Calculated properties

Formula, Space group, Case, Method, Remark, Result
WMoS₃Se, -, two-dimensional structure, Stillinger-Weber (force field), without LO-TO splitting, highest phonon wavenumber at q = 0 (without LO–TO splitting) 490 1/cm
In₃S₄, #227, -, OFR2, -, DOS within ~0.4 eV of E_F 0.333 states/eV per atom
Pb2CdSnSe2S2, Pm, -0.8% biaxial strain in the (100) plane, r²SCAN, -, first-shell Pb bond distance (max.) 3.153 angstrom; strain along the (100) plane normal 0.800 %
Sr4Sn3O10, I4/mmm, -, AM05, -, theoretical band gap 1.78 eV